First-principles data

When one sodium atom adsorbed on a 1T-phase PtSe<sub>2</sub> monolayer is calculated with rev-vdW-DF2 (remark: the same calculation in r2SCAN+rVV10 missed its lab check on metal adatoms), the adatom adsorption energy, E<sub>ads</sub> = E(slab+atom) − E(slab) − E(atom) is -1.635 eV.

We ran DFT-PBEsol on an isolated O atom adsorbed on the bare (10-10) facet of wurtzite ZnO (remark: not checked against measurements) and found that its adatom adsorption energy, E<sub>ads</sub> = E(slab+atom) − E(slab) − E(atom) is -2.377 eV.

When an isolated hydrogen adatom supported on monolayer hexagonal BN is calculated with DFT-PBEsol (remark: not checked against measurements), the adatom adsorption energy, E<sub>ads</sub> = E(slab+atom) − E(slab) − E(atom) is -0.121 eV.

We ran r2SCAN+rVV10 on a single Al adatom on Cu(100) with both in-plane lattice constants reduced by 1.5% (remark: this method missed its lab check on metal adatoms) and found that its adatom adsorption energy, E<sub>ads</sub> = E(slab+atom) − E(slab) − E(atom) is -3.749 eV.

When a single Cr adatom on TiN(111) with 1 ML of O occupying the sites of the next N layer is calculated with rev-vdW-DF2 (remark: the same calculation in r2SCAN+rVV10 missed its lab check on metal adatoms; an idealized termination), the adatom adsorption energy, E<sub>ads</sub> = E(slab+atom) − E(slab) − E(atom) is -2.546 eV.

When one nickel atom adsorbed on a 1T-phase ZrS<sub>2</sub> monolayer is calculated with HSE06+D3(BJ)//r2SCAN+rVV10 (remark: the same calculation in r2SCAN+rVV10 missed its lab check on metal adatoms), the adatom adsorption energy, E<sub>ads</sub> = E(slab+atom) − E(slab) − E(atom) is -3.598 eV.

We ran r2SCAN+rVV10 on a single Pb atom adsorbed on the pristine β-Mo<sub>2</sub>N(001) surface (remark: this method missed its lab check on metal adatoms; the slab's magnetism may be an artefact) and found that its adatom adsorption energy, E<sub>ads</sub> = E(slab+atom) − E(slab) − E(atom) is -3.951 eV.

We ran RPBE on a silicon adatom on silver (100) (remark: not checked against measurements) and found that its adatom adsorption energy, E<sub>ads</sub> = E(slab+atom) − E(slab) − E(atom) is -3.487 eV.

When a single Ta adatom on Rh(111) with both in-plane lattice constants reduced by 1.5% is calculated with RPBE (remark: the same calculation in r2SCAN+rVV10 missed its lab check on metal adatoms), the adatom adsorption energy, E<sub>ads</sub> = E(slab+atom) − E(slab) − E(atom) is -7.149 eV.

We ran HSE06+D3(BJ)//r2SCAN+rVV10 on a single Zr adatom on bare InP(110) (remark: the same calculation in r2SCAN+rVV10 missed its lab check on metal adatoms; the adatom is metastable, as it's lower once it enters or rearranges the surface; it lies within the top layers, so is no ordinary adatom) and found that its adatom adsorption energy, E<sub>ads</sub> = E(slab+atom) − E(slab) − E(atom) is -4.784 eV.

When a single Cu adatom on Pt(111) with both in-plane lattice constants reduced by 3% is calculated with DFT-PBEsol (remark: the same calculation in r2SCAN+rVV10 missed its lab check on metal adatoms), the adatom adsorption energy, E<sub>ads</sub> = E(slab+atom) − E(slab) − E(atom) is -3.477 eV.

When a single Co adatom on Ru(0001) with Zr in a quarter of its top layer is calculated with r2SCAN+rVV10 (remark: this method missed its lab check on metal adatoms; the added element's arrangement is assumed), the adatom adsorption energy, E<sub>ads</sub> = E(slab+atom) − E(slab) − E(atom) is -4.499 eV.

When a single Mn adatom on monolayer 1T-HfSe2 is calculated with r2SCAN+rVV10 (remark: this method missed its lab check on metal adatoms; may depend on the cell and k-mesh), the adatom adsorption energy, E<sub>ads</sub> = E(slab+atom) − E(slab) − E(atom) is -2.178 eV.

We ran r2SCAN+rVV10 on a single Ni adatom on Al(111) with both in-plane lattice constants reduced by 3% (remark: this method missed its lab check on metal adatoms) and found that its adatom adsorption energy, E<sub>ads</sub> = E(slab+atom) − E(slab) − E(atom) is -3.681 eV.

When one adsorbed Pb atom on the bare (110) surface of RuAl is calculated with rev-vdW-DF2 (remark: the same calculation in r2SCAN+rVV10 missed its lab check on metal adatoms), the adatom adsorption energy, E<sub>ads</sub> = E(slab+atom) − E(slab) − E(atom) is -4.098 eV.

We ran rev-vdW-DF2 on one adsorbed P atom on the bare (110) surface of NiAl (remark: not checked against measurements) and found that its adatom adsorption energy, E<sub>ads</sub> = E(slab+atom) − E(slab) − E(atom) is -4.443 eV.

We ran r2SCAN+rVV10 on an isolated Al adatom on Ta(110) under 1.5% biaxial tensile strain (remark: this method missed its lab check on metal adatoms) and found that its adatom adsorption energy, E<sub>ads</sub> = E(slab+atom) − E(slab) − E(atom) is -4.050 eV.

We ran r2SCAN+rVV10 on a single Hf adatom on Mg(0001) (remark: this method missed its lab check on metal adatoms; the adatom is partly embedded, or the surface buckles under it) and found that its adatom adsorption energy, E<sub>ads</sub> = E(slab+atom) − E(slab) − E(atom) is -2.542 eV.

When a lead adatom on titanium (0001) is calculated with DFT-PBEsol (remark: the same calculation in r2SCAN+rVV10 missed its lab check on metal adatoms; the program warned about an electronic state), the adatom adsorption energy, E<sub>ads</sub> = E(slab+atom) − E(slab) − E(atom) is -4.296 eV.

We ran r2SCAN+rVV10 on a single Ta adatom on graphene with its in-plane lattice constant expanded by 3% in both directions (remark: this method missed its lab check on metal adatoms) and found that its adatom adsorption energy, E<sub>ads</sub> = E(slab+atom) − E(slab) − E(atom) is -2.101 eV.

We ran r2SCAN+rVV10 on a palladium adatom on zirconium (0001) (remark: this method missed its lab check on metal adatoms; the slab's magnetism may be an artefact) and found that its adatom adsorption energy, E<sub>ads</sub> = E(slab+atom) − E(slab) − E(atom) is -5.220 eV.

We ran RPBE on a single Cr adatom on bare CoSi2(111), ending in a Si-Co-Si trilayer (remark: the same calculation in r2SCAN+rVV10 missed its lab check on metal adatoms; functionals disagree on its spin) and found that its adatom adsorption energy, E<sub>ads</sub> = E(slab+atom) − E(slab) − E(atom) is -3.612 eV.

When an iridium adatom on niobium (100) is calculated with RPBE (remark: the same calculation in r2SCAN+rVV10 missed its lab check on metal adatoms), the adatom adsorption energy, E<sub>ads</sub> = E(slab+atom) − E(slab) − E(atom) is -7.880 eV.

When one adsorbed Bi atom on the bare (100) surface of TaC is calculated with rev-vdW-DF2 (remark: the same calculation in r2SCAN+rVV10 missed its lab check on metal adatoms), the adatom adsorption energy, E<sub>ads</sub> = E(slab+atom) − E(slab) − E(atom) is -3.043 eV.